DFT results

Calculations on Re on ZnS(110) with r2SCAN yield an interfacial energy of 1.70 J/m2.
Calculations on Ni3Si on top of c-BN(110) with r2SCAN yield an interfacial energy of 3.85 J/m2.
With r2SCAN, we obtain for Sc5Pb3 on AlN(000-1) an interfacial energy of 0.74 J/m2.
With r2SCAN, we obtain for TaPt3 on top of CdTe(001) an interfacial energy of 1.19 J/m2.
With r2SCAN, we obtain for YIr2 on top of Ge(110) an interfacial energy of 0.28 J/m2.
Calculations on VPd3 on top of Si(110) with r2SCAN yield an interfacial energy of -0.90 J/m2.
With r2SCAN, we obtain for Pd on top of Ga2AsSb(001) an interfacial energy of -2.20 J/m2.
With r2SCAN, we obtain for PtAl2 on top of diamond(001) an interfacial energy of 4.31 J/m2.
Calculations on ScAl3 on top of InGaAs2(001) with r2SCAN yield an interfacial energy of 0.38 J/m2.
Calculations on VIr on top of α-Ga2O3(11-20) with r2SCAN yield an interfacial energy of -0.75 J/m2.
With r2SCAN, we obtain for ScPd2Ga on InAlP2(001) an interfacial energy of 0.45 J/m2.
Calculations on V on top of Ge(001) with r2SCAN yield an interfacial energy of 0.31 J/m2.